Calculated properties

1. cubic TiMoTc₂ (Fm3̄m, #225): DFT (r2SCAN) root mean square Fermi velocity 5.83 10⁵ m/s, ω_p,a 4.26 eV, ω_p (E ∥ b) 4.26 eV, plasma frequency along the c axis 4.26 eV
2. monoclinic Ra₂Al (C2/m, #12): DFT (r2SCAN) root mean square Fermi velocity 2.48 10⁵ m/s, ω_p,a 1.96 eV, ω_p (E ∥ b) 2.43 eV, plasma frequency along the c axis 1.82 eV, difference between the maximum and minimum plasma frequencies (r2SCAN) 0.62 eV
3. tetragonal CsCu₄Se₃ (P4/mmm, #123): DFT (r2SCAN) root mean square Fermi velocity 2.80 10⁵ m/s, ω_p,a 2.49 eV, ω_p (E ∥ b) 2.49 eV, plasma frequency along the c axis 0.89 eV
4. cubic Sc₂PdGe (Fm3̄m, #225): DFT (r2SCAN) root mean square Fermi velocity 4.98 10⁵ m/s, ω_p,a 4.19 eV, ω_p (E ∥ b) 4.19 eV, plasma frequency along the c axis 4.19 eV